Computed values

r2SCAN run on Tb₂Pd₆P (space group Fm3̄m) finished: ΔH_f = -0.90 eV per atom